crystal  case  theory  remark  formed As-Ge bond length in the final state (FS) [Å]  formed H-Ge bond length in the final state (FS) [Å]
clean Si(001)-2×1  reaction AsH2C(CH3)3(g) → AsHC(CH3)3* + H* (dissociative adsorption) at neighbouring atoms of two dimers in one row (bare Ge and bare Ge), 2.36 nm² cell  r²SCAN+rVV10  the path was followed in a higher electronic state  2.44  1.53